First-principles data

At the PBEsol level, the zinc-blende Si₀.₅Ge₀.₅(110) surface (hydrogen-terminated film, 9.8 Å thick) shows a nucleus-to-nucleus film thickness excluding hydrogen atoms of 7.775 Å and a d_min (non-H atoms only) of 2.382 Å.

According to PBEsol, the germanium-I(111) surface (hydrogen-terminated film, 16.4 Å thick) has a nucleus-to-nucleus film thickness excluding hydrogen atoms of 13.85 Å and a d_min (non-H atoms only) of 2.450 Å.